[OFR2] trigonal NiSe₂ (nickel diselenide) [P3̄m1, No. 164] (remark: doubtful: it includes the strain energy of another functional's geometry): ΔE relative to the pyrite structure = -50.44 meV/atom